According to G0W0@ωB97X-D3(BJ)//ωB97X-D3(BJ), gaseous GeCl2(NEt2) (name: dichloro(diethylamido)germanium) (remark: not checked against measurements) has a binding energy of occupied level 1 (counted from the highest, with levels of like energy grouped) of 8.4 eV, a binding energy of occupied level 2 (counted from the highest, with levels of like energy grouped) of 9.1 eV, a binding energy of occupied level 3 (counted from the highest, with levels of like energy grouped) of 9.9 eV, a binding energy of occupied level 4 (counted from the highest, with levels of like energy grouped) of 11.4 eV, a binding energy of occupied level 5 (counted from the highest, with levels of like energy grouped) of 11.6 eV and a binding energy of occupied level 6 (counted from the highest, with levels of like energy grouped) of 11.7 eV.